{"compound": "attack by H₂O₂, with retention of its O–O bond, that ruptures the Si–O bond of a Si(OH)₂F-OSiH₃ cluster representing SiO₂ in aqueous medium", "system": "3 further explicit waters, etchant at 1 mol/L, associative path", "method": "DLPNO-CCSD(T)/CBS//B3LYP-D4 plus ωB97M-V/SMD solvation", "remark": "this method missed its lab check; in ωB97M-V/SMD it lies below a neighboring minimum, so is no barrier from that side", "Gibbs energy of the first transition state relative to the separated reactants (Si-O forms and H transfer, 25 °C) [kJ/mol]": 58.7}
{"compound": "oxidation of the Ga–As bond in the GaAs cluster model Ga(OH)₂(H₂O)-AsH₂ by Br₂ in aqueous solution", "system": "3 further explicit waters, etchant at 1 mol/L, multistep oxidation", "method": "PBE0-D3(BJ)/SMD//B3LYP-D4", "remark": "this method missed its lab check; no saddle was found, so a constrained structure stands in for it; includes the metal's uptake of water; the metal may hold too few waters", "Gibbs energy of the first transition state relative to the separated reactants (As-Br forms and Br-Br breaks, 25 °C) [kJ/mol]": 3.3}
{"compound": "Hf–O bond cleavage in Hf(OH)₃-OHf(OH)₃ (a cluster model of HfO₂) by H₂PO₄⁻ in aqueous solution", "system": "3 further explicit waters, etchant at 1 mol/L, a path on which the metal first binds the new group", "method": "PBE0-D3(BJ)/SMD//B3LYP-D4", "remark": "this method missed its lab check; in ωB97M-V/SMD it lies below a neighboring minimum, so is no barrier from that side; includes the metal's uptake of water; the metal may hold too few waters; forms with a further bridge, which can be much lower, were left out", "Gibbs energy of the first transition state relative to the separated reactants (Hf-O forms, 25 °C) [kJ/mol]": -53.6, "Gibbs energy of the second transition state relative to the separated reactants (H transfer, 25 °C) [kJ/mol]": -67.7}
{"compound": "the aqueous cleavage of the Ge-H bond of GeH(GeH3)2-H (a cluster model of germanium) by NH3", "system": "3 further explicit waters, etchant at 1 mol/L, direct path with no adduct", "method": "PBE0-D3(BJ)/SMD//B3LYP-D4", "remark": "this method missed its lab check; no saddle was found, so a constrained structure stands in for it", "Gibbs energy of the first transition state relative to the separated reactants (Ge-N forms and Ge-H breaks, 25 °C) [kJ/mol]": 173.1}
{"compound": "oxidation of the Si–Ge bond in the SiGe cluster model SiH₂(OH)-Ge(GeH₃)₃ by H₂O₂ in aqueous solution", "system": "3 further explicit waters, etchant at 1 mol/L, multistep oxidation", "method": "LC-ωPBE-D3(BJ)/SMD//B3LYP-D4", "remark": "this method missed its lab check; in ωB97M-V/SMD it lies below a neighboring minimum, so is no barrier from that side", "Gibbs energy of the first transition state relative to the separated reactants (Si-O forms and 2 H transfers, 25 °C) [kJ/mol]": 75.4, "Gibbs energy of the second transition state relative to the separated reactants (2 H transfers, 25 °C) [kJ/mol]": 73.1}
{"compound": "the aqueous cleavage of the Ga-As bond of Ga(OH)2(H2O)-AsH2 (a cluster model of GaAs) by H3PO4", "system": "1 further explicit water, etchant at 1 mol/L, a path on which the metal first binds the new group", "method": "ωB97M-V/C-PCM//B3LYP-D4", "remark": "this method missed its lab check; includes the metal's uptake of water; the metal may hold too few waters", "Gibbs energy of the first transition state relative to the separated reactants (Ga-O forms, 25 °C) [kJ/mol]": 25.1, "Gibbs energy of the first intermediate relative to the separated reactants (with the bond whole and a new group other than water on the metal, 25 °C) [kJ/mol]": -37.8, "Gibbs energy of the second transition state relative to the separated reactants (2 H transfers, 25 °C) [kJ/mol]": 36.6, "Gibbs energy of the second intermediate relative to the separated reactants (with the bond whole and a new group other than water on the metal, 25 °C) [kJ/mol]": 33.8, "Gibbs energy of the product complex relative to the separated reactants (25 °C) [kJ/mol]": -20.3}
{"compound": "the aqueous oxidation of the Si-H bond of Si(OH)F2-H by H2O2", "system": "3 further explicit waters, etchant at 1 mol/L, multistep oxidation", "method": "PBE0-D3(BJ)/SMD//B3LYP-D4", "remark": "this method missed its lab check; in ωB97M-V/SMD it lies below a neighboring minimum, so is no barrier from that side", "Gibbs energy of the first transition state relative to the separated reactants (Si-O forms and H transfer, 25 °C) [kJ/mol]": 37.1}
{"compound": "oxidation of the Si–Ge bond in the SiGe cluster model SiH(GeH₃)(SiH₃)-GeH₃ by H₂O₂ in aqueous solution", "system": "3 further explicit waters, etchant at 1 mol/L, multistep oxidation", "method": "r2SCAN-D4/SMD//B3LYP-D4", "remark": "this method missed its lab check; in ωB97M-V/SMD it lies below a neighboring minimum, so is no barrier from that side", "Gibbs energy of the first transition state relative to the separated reactants (Si-O forms and 2 H transfers, 25 °C) [kJ/mol]": 87.1}
{"compound": "aqueous-phase oxidation by the HO₂⁻ anion of the Ge–H bond in SiGe modeled as a Ge(SiH₃)₂F–H cluster", "system": "3 further explicit waters, etchant at 1 mol/L, multistep oxidation", "method": "ωB97M-V/SMD//B3LYP-D4", "remark": "this method missed its lab check; no saddle was found, so a constrained structure stands in for it", "Gibbs energy of the first transition state relative to the separated reactants (Ge-O forms, 25 °C) [kJ/mol]": 13.1}
{"compound": "splitting of the Ge-Ge bond by aqueous F⁻ in the GeH(OH)₂-GeH₃ cluster representing germanium", "system": "3 further explicit waters, etchant at 1 mol/L, associative path", "method": "r2SCAN-D4/SMD//B3LYP-D4", "remark": "this method missed its lab check; in ωB97M-V/SMD it lies below a neighboring minimum, so is no barrier from that side", "Gibbs energy of the first transition state relative to the separated reactants (Ge-F forms, 25 °C) [kJ/mol]": 37.9}
{"compound": "the aqueous cleavage of the Si-O bond of Si(OH)3-OSi(OH)3 (a cluster model of SiO2) by H3PO4", "system": "3 further explicit waters, etchant at 1 mol/L, associative path", "method": "PBE0-D3(BJ)/SMD//B3LYP-D4", "remark": "this method missed its lab check; in ωB97M-V/SMD it lies below a neighboring minimum, so is no barrier from that side", "Gibbs energy of the first transition state relative to the separated reactants (Si-O forms, 25 °C) [kJ/mol]": 55.1, "Gibbs energy of the second transition state relative to the separated reactants (H transfer, 25 °C) [kJ/mol]": 62.0, "Gibbs energy of the third transition state relative to the separated reactants (Si-O breaks, 25 °C) [kJ/mol]": 69.6}
{"compound": "gallium silicate model compound Si(OH)₃-OGa(OH)₂(H₂O) undergoing Si–O rupture through acidic hydrolysis with H₃O⁺ in aqueous medium", "system": "3 further explicit waters, etchant at 1 mol/L, associative path", "method": "ωB97M-V/SMD//B3LYP-D4", "remark": "this method missed its lab check; in ωB97M-V/SMD it lies below a neighboring minimum, so is no barrier from that side; includes the metal's uptake of water; the metal may hold too few waters; forms with a further bridge, which can be much lower, were left out", "Gibbs energy of the first transition state relative to the separated reactants (Si-O forms, 25 °C) [kJ/mol]": 46.6}
{"compound": "aqueous Si–Br bond cleavage in SiH₃-Br by H2O with the assistance of HF", "system": "3 further explicit waters, etchant at 1 mol/L, associative path", "method": "r2SCAN-D4/SMD//B3LYP-D4", "remark": "this method missed its lab check; no saddle was found, so a constrained structure stands in for it", "Gibbs energy of the first transition state relative to the separated reactants (Si-O forms, 25 °C) [kJ/mol]": 29.3}
{"compound": "the aqueous cleavage of the Si-O bond of Si(CH3)3-OSi(OH)3 (a cluster model of a silylated oxide or low-k film) by HF2⁻", "system": "3 further explicit waters, etchant at 1 mol/L, associative path", "method": "LC-ωPBE-D3(BJ)/SMD//B3LYP-D4", "remark": "this method missed its lab check; in ωB97M-V/SMD it lies below a neighboring minimum, so is no barrier from that side", "Gibbs energy of the first transition state relative to the separated reactants (Si-F forms and 2 H transfers, 25 °C) [kJ/mol]": 91.8, "Gibbs energy of the second transition state relative to the separated reactants (Si-O breaks and H transfer, 25 °C) [kJ/mol]": 80.9}
{"compound": "the aqueous oxidation of the Ge-Si bond of GeHF2-SiH3 (a cluster model of SiGe) by peracetic acid", "system": "3 further explicit waters, etchant at 1 mol/L, multistep oxidation", "method": "ωB97M-V/SMD//B3LYP-D4", "remark": "this method missed its lab check; in ωB97M-V/SMD it lies below a neighboring minimum, so is no barrier from that side", "Gibbs energy of the first transition state relative to the separated reactants (Si-O forms and H transfer, 25 °C) [kJ/mol]": 66.8}
{"compound": "aqueous-phase H₂O₂ oxidation of the Si(OH)F₂-SiH₃ cluster model of Si at its Si-Si bond", "system": "3 further explicit waters, etchant at 1 mol/L, multistep oxidation", "method": "PBE0-D3(BJ)/SMD//B3LYP-D4", "remark": "this method missed its lab check; in ωB97M-V/SMD it lies below a neighboring minimum, so is no barrier from that side", "Gibbs energy of the first transition state relative to the separated reactants (Si-O forms and H transfer, 25 °C) [kJ/mol]": 41.2}